| Formula | Symmetry | System | Theory | Remark | Result |
|---|---|---|---|---|---|
| methylated amorphous SiO2 (a model of SiOCH), with 2.8 Si-CH3 and 1.4 OH per nm² | - | dicarbonyl(cyclopentadienyl)cobalt adsorbed on a full inhibitor layer of bis(dimethylamino)dimethylsilane (bound by SiMe2(NMe2)2 + H* → SiC4H12N* + C2H7N; 0.7 per nm²), 1.45 nm² cell, gas at 10 Pa | transition-state theory on rev-vdW-DF2//r2SCAN+rVV10 | not checked against measurements; one patch of a glass that a learned potential made; the slab may have a lower form; with estimated vibrations | log10(equilibrium coverage) of the molecularly adsorbed species at 250 °C, as a fraction of sites and with reactions neglected -9.2 |
| reaction between adsorbed H2O and adsorbed Cl giving adsorbed HCl and adsorbed OH on Si-terminated C49-TiSi2(021) (indexed with a < c < b) | - | - | optB88-vdW//rev-vdW-DF2 | not checked against measurements | reaction energy with each species adsorbed separately 0.26 eV |
| amorphous InGaO_x (In/Ga = 1/1) | - | O atom (neighbours Ga at 1.94 Å (which has 4 O), Ga at 2.04 Å (5 O), In at 2.05 Å (3 O); 3.24 Å from the defect) at an O vacancy holding one H (charge 0; as H on metal; the missing O was bonded to 3 Ga; nearest metals Ga at 1.8 Å, In at 2.0 Å, Ga at 2.7 Å, Ga at 3.3 Å and Ga at 3.4 Å) | LAK on r2SCAN geometries | a learned potential made the glass; this form is never the stable one in HSE06 | s-projected atomic spin population (PAW sphere) 0.002 electrons; p spin population ρ_p inside the atom's PAW sphere 0.050 electrons |
| borophosphosilicate glass with three B and two P to 14 Si (modelled as Si28B6P4O75) | - | reaction B-O + HCl → B-Cl + H-O of one molecule with one B-O bond, at one 1.36 Å bond picked as typical, with the attacked B bonded to 3 O, and the leaving O to 1 B and 1 Si at an angle of 137° to the bond | PBE0-D3(BJ) on r2SCAN+rVV10 geometries | the glass is a bond-switching model; the attacked bond doesn't fully break | calculated transition-state band gap at Γ 7.02 eV; calculated supercell band gap at Γ in the product state 7.48 eV |
| tin substituting for zinc together with added hydrogen near the amorphous Al2O3/amorphous InGaZn4O7 interface | - | 6.8 Å from interface 1 on the amorphous InGaZn4O7 side | HSE06 | one site in one model; a metastable level; the glass itself may hold the carrier; this method missed its lab check | E_t − E_v (+2/+1), a-InGaZn4O7 1.75 eV |
| wurtzite GaN with Mg on 18.8% of the cation sites and compensating vacancies on 6.25% of the N sites | - | stress-free, one quasi-random Ga39Mg9N45 cell, single domain | r2SCAN | not checked against measurements | elastic stiffness coefficient c11 (Voigt notation) 264 GPa; elastic stiffness coefficient c12 (Voigt notation) 108 GPa; elastic stiffness coefficient c13 (Voigt notation) 83 GPa; elastic stiffness coefficient c33 (Voigt notation) 294 GPa; elastic stiffness coefficient c44 (Voigt notation) 73 GPa |
| amorphous InGaZnO4 of low density (5.24 g/cm³) | - | O atom (bonded to 2 Ga and 1 Zn; 2.66 Å from the defect) at interstitial H (charge +1; as a hydroxyl; nearest metals Zn at 2.5 Å, Zn at 2.5 Å, In at 2.8 Å, In at 2.8 Å and Ga at 2.9 Å) | LAK on r2SCAN geometries | such values missed their lab check; a learned potential made the glass; includes a lasting rearrangement of the glass | ¹⁷O quadrupolar coupling constant C_Q -6.10 MHz |
| bixbyite In2O3 | Ia-3 | Fe on In's site, charge +2, spin 3/2, on the In site with 6 O at a mean 2.18 Å, about S6 symmetry, nucleus: O with 4 In at 2.10 to 2.27 Å, 4.04 Å from the atom with the most spin, mean of 6 alike | r2SCAN on HSE06 geometries | - | ¹⁷O C_Q -1.47 MHz; net unpaired spin inside the atomic Voronoi polyhedron 0.018 electrons |
| amorphous In-Ga-Zn oxide (In:Ga:Zn = 4:2:3) | - | O atom (bonded to 2 In and 1 Ga; to 1 In, 1 Ga and 1 Zn without the defect; 1.60 Å from the defect) at interstitial H (charge -1; as a hydroxyl; nearest metals In at 2.3 Å, In at 2.5 Å, Zn at 2.5 Å, In at 2.6 Å and In at 2.8 Å) | r2SCAN | such values missed their lab check; a learned potential made the glass; metals trap two of the electrons, and in HSE06 such forms are almost never as stable as charge +1; the sign means little, as η is near 1 | ¹⁷O quadrupolar coupling constant C_Q -3.44 MHz; η (EFG) 0.91 |
| clean (110) surface of molybdenum | - | MoOCl4 adsorbed on a full inhibitor layer of butylphosphonic acid (bound by BuPO3H2 → PC4H10O3* + ½ H2; 5.9 per nm²), 10 Pa gas pressure, 1.54 nm² cell | transition-state theory on optB88-vdW//r2SCAN+rVV10 | not checked against measurements; each molecule is taken to wait as the bound ion; the adsorbed precursor is ionized, so this holds only at about one per cell; with estimated vibrations | log10(equilibrium coverage) of the molecularly adsorbed species at 400 °C, as a fraction of sites and with reactions neglected -0.2 |
| HCN adsorbed on Si-terminated CoSi2(111) | - | - | rev-vdW-DF2 | - | change in zero-point energy upon adsorption 0.07 eV; q_Bader(ads) -1.50 e; work function change upon adsorption at one adsorbate per 1.12 nm² -0.19 eV; highest harmonic vibrational frequency of the adsorbate 2918 cm^-1 |
| gas-phase reaction Al(CH3)Cl2 → AlCl2 + CH3 | - | - | optB88-vdW//PBE0-D3(BJ) | not checked against measurements | 298 K enthalpy of reaction 327.0 kJ/mol |
| a-SiCN:H (21 at.% H, Si46N32C26H28) | - | reaction Si-C + HF → Si-F + H-C of one molecule with one Si-C bond, scissile bond 2.03 Å, one site picked for a low-lying TS, Si reaction center bound to 2 N and 2 C, departing C bound to 4 Si at 112°, 121° and 131° from the scissile bond | r2SCAN on r2SCAN+rVV10 geometries | not checked against measurements; the glass is a bond-switching model; this glass's gap and easiest reactions may be those of defects | initial-state energy (molecule next to the bond) referenced to the free gas and the bare glass 0.05 eV |
| cyclo[CCCH2CH2CCCH2CH2]* → cyclo[CCCH2CH2CCCH2CH]* + H* on Ir(211) | - | - | RPBE//rev-vdW-DF2 | - | barrier height from the adsorbed reactant to the transition state 0.67 eV |
| beta-Ga2O3 | - | Mg(Ga) center, Ga(oct) site, q = -1, N_def = 1×10²⁶ m⁻³, 300 K, relaxation-time approx., no scattering by free electrons or holes | PBEsol (partly with r2SCAN force constants) + T-matrix and Boltzmann transport | the same calculation in r2SCAN missed its lab check on dopants that give free carriers; the defect's scattering is probably a little low | phonon frequency at 50% cumulative lattice thermal conductivity 2.2 THz; MFP below which phonons contribute 50% of the lattice thermal conductivity 76 nm |
| sinoite (Si2ON2) | - | As(i) center | HSE06 | - | shortest As–N bond length, q = +3 2.07 Å; shortest As–O bond length, q = +2 2.04 Å; shortest As–O bond length, q = +1 2.20 Å; shortest As–O bond length, q = 0 2.10 Å; shortest As–O bond length, q = -1 2.14 Å; shortest As–Si bond length, q = -3 2.21 Å |